DFT results

Formula	Symmetry	System	Theory	E<sub>f</sub> [eV atom⁻¹]
As<sub>2</sub>Sn<sub>2</sub>Te<sub>5</sub>	P3m1, no. 156	P3m1 site ordering, fraction of unlike pairs = 36%	r²SCAN+rVV10	-0.11